First-principles data

r²SCAN run on CrB-type scandium monosilicide (Cmcm) finished: calculated band gap Eg = 0.00 eV [measured: band gap = 0 eV (metallic, no gap)]
PBEsol+DMFT at 600 K with a fixed double counting, paramagnetic run on Co3Ga2 (I4/mmm), double counting: fixed, bands: pbesol, kelvin: 600 finished: DMFT gap in the paramagnetic phase = 0.0 eV, correlation-induced mass enhancement calculated with DMFT = 2.40, linear specific-heat coefficient γ (DMFT, per f.u.) = 52.3 mJ/(mol K²), largest long-lived local moment along one axis in paramagnetic DMFT = 0.75 μ_B, maximum root-mean-square z component of the instantaneous local moment in DMFT = 1.55 μ_B
r²SCAN run on Mn5FeAl3B6 (Amm2) finished: theoretical density = 5.59 g cm⁻³, formation energy with respect to competing phases = -1 meV/atom, atomization energy per atom = 4.97 eV per atom, D(EF) = 0.30 per eV per atom
r2SCAN+rVV10 run on Mg3NiSb (R3m) finished: formation energy with respect to competing phases = 62 meV/atom, D(EF) = 0.32 per eV per atom
r2SCAN+rVV10 run on NaInSe2 (I4_1/amd) finished: net spin moment = 0.00 μ_B/atom
r²SCAN run on FePtSi2 (P2_1/c) finished: bulk modulus = 181 GPa
r²SCAN run on Nb3C (C2/m) finished: formation enthalpy = -0.41 eV per atom
HSE run on ScOsO4 (P2_1/c) finished: calculated direct band gap = 2.21 eV